First-principles data

Q: What does r²SCAN give for monoclinic CsRbGa2S4 (space group No. 5)?
A: The static dielectric constant κ is 9.

Task: estimate the GGA-PBEsol result for tetragonal InGaSbAs (space group No. 129).
Answer: minimum optical phonon frequency ω_min at the Γ point (imaginary modes negative) 29.48 cm-1